DFT results

Q: What does r2SCAN meta-GGA give for a (100) slab of SrIrIn2 [Cmcm] (SrIrIn2-terminated, with SrIrIn2 beneath)?
A: The E_vac − E_F is 3.49 eV.

Task: estimate the r2SCAN+rVV10 result for a (010) slab of Ca3Au2Bi2 [Cmmm] (terminated by a half-occupied layer of Ca, with Bi beneath).
Answer: E_vac − E_F 2.34 eV

Task: estimate the r2SCAN meta-GGA result for a (001) slab of SrCoZn2Ga [P4/mmm] (SrGa-terminated, with CoZn2 beneath).
Answer: E_vac − E_F 2.89 eV

Task: estimate the r2SCAN meta-GGA result for a (001) slab of Ho2CuGe6 [Amm2] (terminated by 2 Ge, with Cu beneath).
Answer: E_vac − E_F 5.28 eV